Computed values

| formula | symmetry | method | result |
|---|---|---|---|
| In4CdAs4Se | R3m, no. 160 | r²SCAN+rVV10 | electron density-of-states effective mass 0.021 m_0; effective density of states for electrons at T = 300 K 7.9e+16 cm⁻³; splitting between the lowest and second-lowest conduction bands 0.89 eV; hole effective mass 0.62 m_0; hole DOS effective mass 1.3 m_0; effective density of states in the valence band at 300 K 3.7e+19 cm⁻³ |
| Ag2EuBaTe2F2 | P4mm, no. 99 | DFT-r2SCAN | electron density-of-states effective mass 0.18 m_0; effective density of states for electrons at T = 300 K 1.8e+18 cm⁻³; energy offset of the next same-spin conduction band 0.64 eV; ΔE from CBM to opposite-spin CBM 0.18 eV; hole DOS effective mass 30 m_0; effective density of states in the valence band at 300 K 4e+21 cm⁻³ |